First-principles data

Task: estimate the DFT-PBE result for ordered Ga₀.₂₅Al₀.₇₅N [R3̄m, rhombohedral].
Answer: volume 8.8 Å³ per atom